orthorhombic Mn$_{2}$Ni$_{5}$Ge (Pbam), neutral missing Ni atom (site 2 of 3), 32-atom supercell, referenced to the pure elements by PET-OMat-S (machine-learned potential) → formation energy 1.4 eV
monoclinic Hf$_{5}$SSe$_{9}$ (Cm), nanosheet, 1L nanosheet by rev-vdW-DF2 → ΔH$_{f}$ -1.3 eV per atom
Mg2C (Fm-3m), (111) surface, 12.5 Å film by GW (G₀W₀@r²SCAN) → theoretical minimum direct band gap 1.655 eV
monoclinic RhNiCu$_{2}$ (C2/m), (010)-oriented surface, 6.4 Å thin film by r²SCAN (remark: doubtful) → work function 4.5 eV